Computed values

Crystal & Space group & Functional & E$_g$ (HSE06+SOC) [eV] & Signed inversion gap at the HSE06 level (positive if normal, negative if inverted) [eV] & Topologically nontrivial band gap calculated with HSE06 [eV] \\
\hline
BaPb$_2$As$_2$ & R-3m & HSE06 with spin-orbit coupling & 0.13 & -0.16 & 0.13 \\